Compound; Case; Functional; Remark; Initial-state O 1s binding-energy shift (relative to its element's mean in the defect-free film) [eV]; Initial-state O 1s binding-energy shift (relative to the same atom without the defect) [eV]
a-InZnO (In:Zn = 1:2); "O atom (bonded to 1 In and 3 Zn; 2.77 Å from the defect) at an O vacancy holding two H (charge 0; as two H on metals; the missing O was bonded to 2 In and 2 Zn; nearest metals In at 2.1 Å, Zn at 2.2 Å, Zn at 2.4 Å, In at 2.8 Å and Zn at 3.0 Å)"; r2SCAN; "not checked against measurements; a learned potential made the glass; includes a lasting rearrangement of the glass; with the core hole its sign may differ"; -0.02; 0.32
amorphous In-Ga oxide (In:Ga = 1:5); "O atom (bonded to 1 In and 2 Ga; 3.04 Å from the defect) at interstitial H (charge +1; as a hydroxyl; nearest metals Ga at 2.4 Å, Ga at 2.6 Å, Ga at 2.9 Å, Ga at 2.9 Å and In at 3.1 Å)"; r2SCAN; "not checked against measurements; a learned potential made the glass; includes a lasting rearrangement of the glass; without the cell's charged background, about 0.2 eV higher per unit of positive charge; with the core hole its sign may differ"; -0.23; 0.01
amorphous oxide with a metal composition of In:Ga:Zn = 2:3:1; "O atom (neighbours Ga at 1.90 Å (which has 3 O), In at 2.15 Å (6 O), In at 2.20 Å (5 O); 3.25 Å from the defect) at an O vacancy (charge 0; the missing O was bonded to 2 Ga and 1 Zn; nearest metals Ga at 1.6 Å, Ga at 1.7 Å, Zn at 2.7 Å, Ga at 3.4 Å and Zn at 3.5 Å)"; r2SCAN; "not checked against measurements; a learned potential made the glass; with the core hole its sign may differ"; -0.41; -0.24
a-InGaO (In:Ga = 2:1); "O atom (bonded to 4 In; 3.44 Å from the defect) at an O vacancy (charge 0; the missing O was bonded to 1 In and 2 Ga; nearest metals In at 1.5 Å, Ga at 1.9 Å, In at 3.2 Å, Ga at 3.2 Å and Ga at 3.4 Å)"; r2SCAN; "not checked against measurements; a learned potential made the glass; includes a lasting rearrangement of the glass; with the core hole its sign may differ"; 0.31; -0.09
amorphous In-Ga-Zn oxide (In:Ga:Zn = 2:1:3); "O atom (bonded to 1 Ga and 3 Zn; 3.19 Å from the defect) at an O vacancy holding one H (charge +1; as H on metal; the missing O was bonded to 2 In and 1 Ga; nearest metals In at 2.1 Å, In at 2.3 Å, Ga at 2.7 Å, Zn at 3.0 Å and Ga at 3.2 Å)"; r2SCAN; "not checked against measurements; a learned potential made the glass; includes a lasting rearrangement of the glass; without the cell's charged background, about 0.2 eV higher per unit of positive charge; with the core hole its sign may differ"; 0.39; 0.11
a-GaZnO (Ga:Zn = 2:1); "O atom (bonded to 1 Ga and 2 Zn; 1.66 Å from the defect) at interstitial H (charge +1; as a hydroxyl; nearest metals Ga at 2.4 Å, Zn at 2.5 Å, Ga at 2.5 Å, Ga at 2.6 Å and Zn at 3.3 Å)"; r2SCAN; "not checked against measurements; a learned potential made the glass; without the cell's charged background, about 0.2 eV higher per unit of positive charge; with the core hole its sign may differ"; 0.39; 0.63
amorphous In-Ga oxide (In:Ga = 1:2); "O atom (bonded to 1 In and 2 Ga; 2.88 Å from the defect) at an O vacancy holding one H (charge -1; as H on metal; the missing O was bonded to 3 Ga; nearest metals Ga at 1.9 Å, Ga at 2.1 Å, Ga at 2.4 Å, Ga at 2.7 Å and Ga at 3.4 Å)"; r2SCAN; "not checked against measurements; a learned potential made the glass; it may ionize in a larger cell; metals trap two of the electrons, and in HSE06 such forms are almost never as stable as charge +1; without the cell's charged background, about 0.2 eV higher per unit of positive charge; with the core hole its sign may differ"; -0.26; -0.41
amorphous InGaZnO4 quenched at 270 K/ps; "O atom (bonded to 1 In, 1 Ga and 1 Zn; 2.51 Å from the defect) at an O vacancy (charge +2; the missing O was bonded to 1 In, 1 Ga and 1 Zn; nearest metals Zn at 1.9 Å, In at 2.2 Å, Zn at 2.5 Å, Ga at 3.1 Å and Zn at 3.4 Å)"; r2SCAN; "not checked against measurements; a learned potential made the glass; includes a lasting rearrangement of the glass; without the cell's charged background, about 0.2 eV higher per unit of positive charge; with the core hole its sign may differ"; 0.24; 0.60